{"compound": "Ga2O3 in the amorphous state", "system": "Ga atom (neighbours O at 1.82, 1.84, 1.87 and 1.88 Å; nearest metal Ga at 2.91 Å; 4.51 Å from the defect) at an O vacancy (charge +1; the missing O was bonded to 4 Ga; nearest metals Ga at 1.7 Å, Ga at 2.1 Å, Ga at 2.2 Å, Ga at 2.3 Å and Ga at 3.3 Å)", "method": "LAK on r²SCAN geometries", "remark": "a learned potential made the glass; this form is never the stable one in HSE06", "site-projected s spin magnetisation (PAW sphere) [electrons]": 0.003, "p contribution to the atom's net spin in its projector augmented-wave (PAW) sphere [electrons]": 0.004, "atomic d spin population ρd within the PAW radius [electrons]": 0.002}
{"compound": "amorphous phase of In-Ga-Zn-O with 2:1:2 cation stoichiometry", "system": "Zn atom (neighbours O at 1.90, 1.97 and 2.02 Å; nearest metal Zn at 2.73 Å; 1.57 Å from the defect) with the most spin in its sphere at an O vacancy (charge +1; the missing O was bonded to 1 In and 3 Zn; nearest metals Zn at 1.6 Å, Zn at 1.9 Å, In at 2.5 Å, Zn at 3.2 Å and Zn at 3.5 Å)", "method": "DFT (r2SCAN)", "remark": "a learned potential made the glass; this form is never the stable one in HSE06", "site-projected s spin magnetisation (PAW sphere) [electrons]": 0.069, "p contribution to the atom's net spin in its projector augmented-wave (PAW) sphere [electrons]": 0.066, "atomic d spin population ρd within the PAW radius [electrons]": -0.001}